Crystal  Symmetry  Case  Theory  Remark  Electric dipole moment of one repeat length of step (positive for work function change ΔΦ < 0) [D]
NiSi₂ (nickel disilicide)  -  open [112̄] step on the (111) surface, fluorite structure, unreconstructed, terrace ending in a whole Si-Ni-Si layer, one layer high, from the vicinal (021) surface with terraces 3.8 Å wide, third lowest-energy edge termination in PBEsol at midway chemical potentials, whose least coordinated atom is Si with 4 neighbours, stoichiometric  RPBE on rescaled PBEsol geometries  such dipoles came out smaller than the few measured ones  -0.208
Rh (metallic rhodium)  Fm3̄m  open [112̄] step on the (111) surface, one atomic layer in height, derived from (132) without reconstruction, steps separated by terraces of width 5.3 Å  r²SCAN+rVV10 on rescaled PBEsol geometries  run without spin, though a magnetic state lies lower; such dipoles came out smaller than the few measured ones  0.338
WSi₂ (tungsten disilicide)  -  [11̄1] step on the (110) surface, C11b structure, unreconstructed, one layer high, from the vicinal (2 1 -1) surface with terraces 5.9 Å wide, third lowest-energy edge termination in PBEsol at midway chemical potentials, whose least coordinated atom is W with 5 neighbours, with 1 fewer Si atom per period than the crystal and its terraces would have  RPBE on rescaled PBEsol geometries  such dipoles came out smaller than the few measured ones  0.412
CoSi₂ (cobalt disilicide)  -  B-steps, running along a close-packed direction with triangular microfacets, on the (111) surface, CaF2-type, no reconstruction, vicinal (110) with 4.3 Å wide terraces ending in a complete Si-Co-Si trilayer, step one trilayer high, 2nd-lowest-energy edge (PBEsol, mid-range μ), minimum edge CN = 3 on Si, +1 Si per period vs. bulk plus terraces  RPBE on rescaled PBEsol geometries  such dipoles came out smaller than the few measured ones  0.092